{"formula": "molybdenum trisulfide (MoS3)", "case": "2D sheet", "xc": "HSE03", "E_vac − E_VBM [eV]": 7.1}